Calculated properties

Ag2Au7In2 (space group Immm, orthorhombic) by r2SCAN → shear modulus 21.7 GPa, Young's modulus 61.3 GPa, Poisson ratio 0.41, density 14.5 g/cm³, hydrostatic bulk modulus 117 GPa, universal anisotropy index 1.8
Li4RaB2N4 (space group C2/c, monoclinic) by r2SCAN → mean Bader basin volume (Li) 3.1 Å³, mean Bader basin volume (Ra) 28.3 Å³, mean Bader basin volume (B) 3.1 Å³, mean Bader basin volume (N) 20.9 Å³
BaPdGe2 (space group Pmmn, orthorhombic) by r2SCAN → mean Bader basin volume (Ba) 28.6 Å³, mean Bader basin volume (Pd) 22.6 Å³, mean Bader basin volume (Ge) 22.9 Å³
Ba2Pd5Cu5 (space group Pmmm) by r2SCAN → unscreened plasma energy of free electrons 4.21 eV, least unscreened plasma energy over polarisations 3.95 eV, plasmonic quality −ε1/ε2 at 633 nm 0.03, sunlight absorbed by an opaque piece 46 %, daylight through a 10 nm film 29 %, width of hyperbolic range 0.00 eV
K3InV2Cl9 (space group P-3m1, trigonal) by HSE06 → theoretical least direct gap 0.32 eV
VCr3Al (space group Cm) by r2SCAN → theoretical band gap 0.0 eV
YMg16Al12 (space group I-43m) by r2SCAN → interband ε2 (0.5 eV) 133, interband ε2 (0.75 eV) 77, interband ε2 (1 eV) 65, interband ε2 (1.25 eV) 70, interband ε2 (1.5 eV) 59, interband ε2 (2 eV) 27
LaY2Mg3 (space group P4/mmm, tetragonal) by r2SCAN → electrons per atom (filled shells, La 5d) 2.8, band centre from the Fermi level (filled shells, La 5d) -1.08 eV, electrons per atom (filled shells, La 4f) 0.1, band centre from the Fermi level (filled shells, La 4f) -0.60 eV, electrons per atom (filled shells, Y 4d) 2.4, band centre from the Fermi level (filled shells, Y 4d) -1.07 eV
HfTiSi2 (space group Pmc2_1, orthorhombic) by r2SCAN → states at the Fermi level per eV per atom of its element (Hf 5d) 0.27, states at the Fermi level per eV per atom of its element (Ti 3d) 0.47, states at the Fermi level per eV per atom of its element (Si 3p) 0.048
Ba2AlZrS5 (space group Cmc2_1, orthorhombic) by r²SCAN+rVV10 → mean Bader charge (Ba) 1.46 e, mean Bader charge (Al) 2.33 e, mean Bader charge (Zr) 1.95 e, mean Bader charge (S) -1.44 e
C18H14F4I2N4 (space group C2/m, monoclinic) by r²SCAN+rVV10 shifted to the HSE06 gap → refractive index at 589 nm (at 36° from c) 1.58, refractive index at 589 nm (at 25° from a) 1.96, refractive index at 589 nm (along b) 2.09
NiPtCl6 (space group P-31c, trigonal) by r²SCAN+U+rVV10 → distance to the next valence band of its spin 0.00 eV
Ba2AgGa4Si3 (space group P-4m2, tetragonal) by r2SCAN → width of hyperbolic range 0.00 eV, mean interband ε2 from 800 to 2500 nm 32
InGaUBr6 (space group P-31c, trigonal) by r²SCAN+U → effective density of valence states at 300 K 1e+19 per cm³, distance to the next valence band of its spin 0.09 eV, distance to the valence top of the other spin 0.33 eV
Ba2GeO2S2 (space group P2_1/m, monoclinic) by r2SCAN → electron density of states mass 0.69 m_e, effective density of conduction states at 300 K 1.4e+19 per cm³, distance to the next conduction band 0.53 eV, hole mass 1.4 m_e, hole density of states mass 3.6 m_e, effective density of valence states at 300 K 1.7e+20 per cm³
PdTiSe4 (space group P2/m, monoclinic) by r²SCAN+rVV10 → elastic constant (C46) 7.1 GPa
UIrAl (space group P-62m, hexagonal) by r2SCAN → field gradient Vzz (Al) -1.64 ×10²¹ V/m², field gradient's asymmetry (Al) 0.69, quadrupole coupling size (Al) 5.80 MHz, highest NQR line (Al) 1.62 MHz
Hf5Ge4 (space group Pnma, orthorhombic) by r2SCAN → elastic constant (C11) 241 GPa, elastic constant (C12) 73.6 GPa, elastic constant (C13) 75.1 GPa, elastic constant (C22) 276 GPa, elastic constant (C23) 87.1 GPa, elastic constant (C33) 252 GPa
Na2UTe2O10 (space group C2/m, monoclinic) by r2SCAN → field gradient Vzz (Te) -21.6 ×10²¹ V/m², field gradient's asymmetry (Te) 0.93
TaPt3Al2 (space group P4/mmm, tetragonal) by r2SCAN → mean Bader basin volume (Ta) 13.7 Å³, mean Bader basin volume (Pt) 21.9 Å³, mean Bader basin volume (Al) 5.1 Å³
Sr2ZnRuO6 (space group I4/m, tetragonal) by r2SCAN → density 5.95 g/cm³
Nb4Sn2C (space group Pbam, orthorhombic) by r2SCAN → mean Bader basin volume (Nb) 16.2 Å³, mean Bader basin volume (Sn) 24.0 Å³, mean Bader basin volume (C) 11.8 Å³
AgCd3PS6 (space group Cc, monoclinic) by r2SCAN → energy above hull 1 meV/atom, cohesive energy 3.04 eV/atom, density 4.33 g/cm³
CuCo2Fe3(PO4)6 (space group P1, triclinic) by r²SCAN+U → spin polarisation of current 100 %